Computed values

Compound & System & Theory & Remark & Result \\
\hline
indium zinc oxide (amorphous, 1 In per 1 Zn) & In atom (bonded to 6 O; 3.64 Å from the defect) at an O vacancy holding one H (charge +1; as H on metal; the missing O was bonded to 2 In and 2 Zn; nearest metals Zn at 1.9 Å, In at 2.1 Å, In at 2.2 Å, Zn at 2.3 Å and Zn at 3.0 Å) & DFT-r2SCAN & such values missed their lab check, which had only other elements; a learned potential made the glass & quadrupole coupling C_Q of ¹¹⁵In 145 MHz; field-gradient asymmetry η 0.54 \\
hydroxylated α-Al2O3(0001), with 15.3 bridging OH per nm² & reaction O-H* + Sn(iPr)(NMe2)3 → O-Sn(iPr)(NMe2)2* + HNMe2 (first ligand exchange), 1.37 nm² cell & r2SCAN+rVV10 & the saddle may be that of another motion & H-N distance at the transition state (a bond that the reaction forms) 1.05 Å; Sn-O distance at the transition state (a bond that the reaction forms) 3.30 Å; O-H distance at the transition state (a bond that the reaction breaks) 1.90 Å; Sn-N distance at the transition state (a bond that the reaction breaks) 2.18 Å \\
substitutional Rh at a site 4.6 Å below the Ru(10$\bar{1}$0) surface & - & rev-vdW-DF2 & this method missed its lab check on pure metals & substitution energy (Rh taken from solid Rh, Ru returned to solid Ru) -0.06 eV \\
indium zinc oxide (amorphous, 1 In per 5 Zn) & H atom (neighbours In at 1.81 Å (which has 5 O), Zn at 1.81 Å (4 O); nearest O at 2.54 and 2.56 Å) at interstitial H (charge -1; as H on metal; nearest metals In at 1.8 Å, Zn at 1.8 Å, Zn at 2.8 Å, Zn at 2.9 Å and Zn at 3.0 Å) & DFT-r2SCAN & such values missed their lab check, which had only other elements; a learned potential made the glass; usually not the lowest form at this charge & quadrupole coupling C_Q of ²H 0.067 MHz; field-gradient asymmetry η 0.12 \\
the reaction Si2H6* → SiH3SiH2* + H* on Ru/Si-terminated CsCl-type RuSi(110) precovered with 3.1 PF3 per nm² & 0.97 nm² cell & harmonic transition-state theory on RPBE//rev-vdW-DF2 & an adsorbate has partly split; it may split as it lands & log10 of the forward rate constant in s⁻¹ (200 °C) 6.3; log10 of the forward rate constant in s⁻¹ (300 °C) 7.5; log10 of the forward rate constant in s⁻¹ (400 °C) 8.3 \\
reaction Hf(NH3)CpCl3* → Hf(NH2)CpCl3* + H* on Hf/N-terminated HfN(100) & - & harmonic transition-state theory on rev-vdW-DF2 & this method missed its lab check on barriers; an adsorbate's ring lies on the surface, and has nearly left its metal; the barrier may be far too high, as the path may not begin at the reactant's lowest pose & log10 of the forward rate constant in s⁻¹ (200 °C) -7.0; log10 of the forward rate constant in s⁻¹ (300 °C) -3.7; log10 of the forward rate constant in s⁻¹ (400 °C) -1.3 \\
reaction ScCp3* → Sc(cyclo[CCHCHCHCH])Cp2* + H* on Al/Sc-terminated Al3Sc(111) precovered with 10.3 Sc per nm² & 2.03 nm² of surface per periodic cell & harmonic transition-state theory on rev-vdW-DF2 & this method missed its lab check on clean surfaces' barriers; the barrier may be far too high, as the top wasn't joined to the reactant; no saddle, as the path falls straight to the products; may be too fast, as any rise to the separated fragments isn't counted; further bonds break past the saddle & log10 of the reaction probability per collision from the gas (300 °C) 0.0 \\
β-Si$_3$N$_4$(0001) surface with 6.0 NH$_2$ and 6.0 NH groups per nm² & N atom (in C2CoNO3; bonded to O and Co) of the adsorbed product of the step Co(CO)3(NO) → Co(CO)2(NO)* + CO, at a coverage of 0.67/nm² & r2SCAN ΔSCF on r2SCAN+rVV10 geometries & its lab check passed, but had no case like this; the product may have lower forms; less sure, as electrons probably drifted into a level that the hole pulls down & core-level N 1s binding energy (from the vacuum level of the adsorbate-free surface, calibrated to one measured line) 405.24 eV; core-level N 1s binding-energy shift (relative to the substrate's own line) 4.82 eV; final-state (screening) part of the N 1s shift (relative to the substrate's own line) -0.25 eV \\
ZnGaInO$_4$ & lattice O atom given an initial recoil energy, layered Ga/Zn-ordered structure (b < a < c), PKA bonded to 2 Ga and 2 Zn, 182-atom supercell at 0 K, recoil along [0.08 1 0.03], 40° from aiming at a bonded neighbour, passing 0.6 Å from the O atom 3.2 Å ahead, one trajectory after a 17.2 eV recoil & r2SCAN molecular dynamics & may be off, as a trajectory didn't conserve energy well & distance of the struck atom from its site (at 312.66 fs) 3.84 Å; distance of the struck atom from its site (at 470.16 fs) 3.69 Å \\
amorphous Ga2O3 & Ga atom (bonded to 6 O; 3.90 Å from the defect) at interstitial H (charge -1; as H on metal; nearest metals Ga at 1.5 Å, Ga at 2.6 Å, Ga at 2.6 Å, Ga at 2.7 Å and Ga at 3.4 Å) & LAK on r2SCAN geometries & such values missed their lab check; a learned potential made the glass; usually not the lowest form at this charge & quadrupole coupling C_Q of ⁷¹Ga 9.2 MHz \\
Sr-doped antipolar orthorhombic Pbca Hf$_{0.5}$Zr$_{0.5}$O$_2$ with 6.25% Sr on the cation sites and 3.12% charge-compensating O vacancies on the O sites & coherent with the (111) plane of the polar phase at +2% biaxial strain, in its own most stable orientation, one SQS supercell (Hf$_{15}$Zr$_{15}$Sr$_2$O$_{62}$) & r2SCAN+rVV10 & not checked against measurements & shortest edge of the pseudocubic cell 5.064 Å; middle edge of the pseudocubic cell 5.158 Å; longest edge of the pseudocubic cell 5.308 Å \\
polar orthorhombic (Pca21) ZrO2 with Ba on 6.25% of the cation sites and Nb on 12.5% of the cation sites & stress-free, one quasi-random Zr26Nb4Ba2O64 cell, uniform polarization reversal through the tetragonal structure & HSE06 on r2SCAN+rVV10 geometries & - & calculated band gap (at the transition state) 4.21 eV \\